{"compound": "rhombohedral N₆Nb₂Ta₃Ti", "space_group": "R32", "method": "r²SCAN", "formation energy [eV per atom]": -1.38}
{"compound": "rhombohedral Pb₃Se₈Te", "space_group": "R-3m", "method": "HSE06", "remark": "doubtful: it includes the strain energy of another functional's geometry", "formation energy [eV per atom]": 0.02}
{"compound": "cubic Cl₆SiTl₂", "space_group": "Fm-3m", "method": "PET-OMat-S (machine-learned potential)", "formation energy [eV per atom]": -1.26}
{"compound": "V4PdZn", "space_group": "P4/mmm", "method": "LDA", "remark": "doubtful: it includes the strain energy of another functional's geometry", "formation energy [eV per atom]": -0.04}
{"compound": "Ge2Bi2O5", "space_group": "P-3m1", "method": "rVV10", "formation energy [eV per atom]": -0.99}
{"compound": "monoclinic ordered Sn₀.₂₅Ge₀.₇₅", "space_group": "Cm", "method": "GGA-PBEsol", "formation energy [eV per atom]": 0.03}
{"compound": "orthorhombic AgAuCuTaTe₄", "space_group": "P222", "method": "r²SCAN", "formation energy [eV per atom]": -0.29}
{"compound": "rhombohedral ordered SnS₀.₂₅Se₀.₂₅Te₀.₅", "space_group": "R-3m", "method": "r2SCAN+rVV10", "formation energy [eV per atom]": -0.36}
{"compound": "tetragonal B₅N₄P", "space_group": "I-4", "method": "RPA@r2SCAN", "formation energy [eV per atom]": -0.78}
{"compound": "orthorhombic ordered Hg₀.₂₅Cd₀.₇₅Se₀.₅Te₀.₅", "space_group": "Cmm2", "method": "PET-OMat-S (machine-learned potential)", "formation energy [eV per atom]": -0.44}
{"compound": "tetragonal Mg₆O₇Zn", "space_group": "I4/mmm", "method": "HSE06", "remark": "doubtful: it includes the strain energy of another functional's geometry", "formation energy [eV per atom]": -2.65}
{"compound": "FrNa3I4", "space_group": "Cmmm", "method": "GGA-PBEsol", "formation energy [eV per atom]": -1.41}
{"compound": "Ti2InP", "space_group": "P63/mmc", "method": "r²SCAN", "formation energy [eV per atom]": -0.81}
{"compound": "NiSiP2", "space_group": "P-4m2", "method": "RPA@r2SCAN", "formation energy [eV per atom]": -0.23}
{"compound": "tetragonal RuSi₂YZn", "space_group": "I-4m2", "method": "GGA-PBEsol", "formation energy [eV per atom]": -0.66}
{"compound": "hexagonal Ca₂CuInP₂", "space_group": "P-6m2", "method": "PET-MAD-S 1.6 (machine-learned potential)", "formation energy [eV per atom]": -0.61}